DFT results

At the DFT (r2SCAN) level, Ru5PdAl6 [Immm] shows an EFG tensor eigenvalue Vzz for Pd of 2.45 ×10²¹ V/m², a quadrupole asymmetry parameter for palladium of 0.94, a magnitude of CQ(Pd) of 39.1 MHz and a highest NQR transition frequency for Pd of 10.5 MHz. Experimentally, Mn3Al2Si3O12 (Ia-3d) has a refractive index of 1.8 (spessartine garnet, at 589 nm, natural gem). At the r2SCAN+U shifted to the HSE06 gap level, Mn3Al2Si3O12 [Ia-3d] shows a zero-frequency electronic refractive index of 1.76, an ion-clamped dielectric constant of 3.11, a refractive index at 589 nm of 1.78, an Abbe number (νd) of 65, a lowest photon energy with direct absorption coefficient α_dir ≥ 1 μm⁻¹ of 6.22 eV and a calculated absorption edge offset above Eg of 0.84 eV.